Computed values

| compound | system | method | remark | result |
|---|---|---|---|---|
| H₃O⁺-assisted cleavage of the Ge–Si bond by HF in water for the GeH₂(SiH₃)-SiH₃ cluster model of SiGe | adduct-free direct pathway, 1 M etchant as a preformed complex, 3 added explicit waters | LC-ωPBE-D3(BJ)/SMD//B3LYP-D4 | this method missed its lab check; the change with temperature is unreliable; ωB97M-V's barriers for Ge and SiGe are far above those from measured etch rates | log10 k (Eyring, per bond, k in s⁻¹, 80 °C, 1 M preassociated etchant) -27.0 |
| the aqueous cleavage of the Zn-O bond of Zn(OH)(H2O)2-OZn(OH)(H2O)2 (a cluster model of an oxide of In, Ga, Zn or Sn, such as IGZO or ITO) by acetic acid | 3 further explicit waters, etchant at 1 mol/L, a path on which the metal first binds the new group | LC-ωPBE-D3(BJ)/SMD//B3LYP-D4 | this method missed its lab check; the change with temperature is unreliable; the metal has fewer neighbors than in many solids, so may react far more easily than its film; the metal may hold too few waters; ωB97M-V's barriers on metals are below measured ones; forms with a further bridge, which can be much lower, were left out | log10 of the per-bond transition state theory rate in s⁻¹ at 80 °C in 1 M etchant 8.8 |
| oxidation of the Si–Sn bond in the SiGeSn cluster model SiF₃-SnH₃ by H₂O₂ in aqueous solution | 3 extra explicit H2O, [etchant] = 1 M, multistep oxidation pathway | r²SCAN-D4/SMD//B3LYP-D4 | this method missed its lab check; the change with temperature is unreliable | log10 of the per-bond transition state theory rate in s⁻¹ at 80 °C in 1 M etchant 2.7 |
| the aqueous cleavage of the Al-O bond of Al(OH)2(H2O)-OSi(OH)3 (a cluster model of a silicate of Al) by H2PO4⁻ | 3 further explicit waters, etchant at 1 mol/L, a path on which the metal first binds the new group | PBE0-D3(BJ)/SMD//B3LYP-D4 | this method missed its lab check; the change with temperature is unreliable; the metal has fewer neighbors than in many solids, so may react far more easily than its film; the metal may hold too few waters; ωB97M-V's barriers on metals are below measured ones; forms with a further bridge, which can be much lower, were left out | log10 of the per-bond transition state theory rate in s⁻¹ at 80 °C in 1 M etchant 5.7; log10 of the per-bond transition state theory rate in s⁻¹ at 160 °C in 1 M etchant 7.0 |
| the aqueous cleavage of the Zn-O bond of Zn(OH)(H2O)2-OGa(OH)2(H2O) (a cluster model of an oxide of In, Ga, Zn or Sn, such as IGZO or ITO) by oxalic acid | 3 further explicit waters, etchant at 1 mol/L, a path on which the metal first binds the new group | LC-ωPBE-D3(BJ)/SMD//B3LYP-D4 | this method missed its lab check; the change with temperature is unreliable; the metal has fewer neighbors than in many solids, so may react far more easily than its film; the metal may hold too few waters; ωB97M-V's barriers on metals are below measured ones; forms with a further bridge, which can be much lower, were left out | log10 of the per-bond transition state theory rate in s⁻¹ at 80 °C in 1 M etchant 8.8 |
| Si–N bond cleavage by HF together with H₃O⁺ in the silicon nitride cluster model Si(NH₂)(OH)₂-NH₂ in aqueous solution | associative mechanism, 3 additional explicit waters, preformed etchant complex at 1 mol/L | ωB97M-V/C-PCM//B3LYP-D4 | this method missed its lab check; the change with temperature is unreliable; ωB97M-V's Si-N barriers are far below those from measured etch rates | log10 k (Eyring, per bond, k in s⁻¹, 80 °C, 1 M preassociated etchant) 6.0 |
| splitting of the silicon–fluorine bond of Si(SiH₃)₃–F (a cluster mimicking silicon etched with a halogen) by OH⁻ in water | with 2 extra explicit water molecules and 1 M etchant, via an associative route | r²SCAN-D4/SMD//B3LYP-D4 | this method missed its lab check; the change with temperature is unreliable; rough, as its top isn't a saddle | log10 of the per-bond transition state theory rate in s⁻¹ at 80 °C in 1 M etchant 6.6 |
| oxidation of the Ge–Si bond in the SiGe cluster model GeHF₂-SiH₃ by H₂O₂ in aqueous solution | 3 extra explicit H2O, [etchant] = 1 M, multistep oxidation pathway | PBE0-D3(BJ)/SMD//B3LYP-D4 | this method missed its lab check; the change with temperature is unreliable; ωB97M-V's barriers for Ge and SiGe are far above those from measured etch rates | log10 of the per-bond transition state theory rate in s⁻¹ at 80 °C in 1 M etchant -0.6 |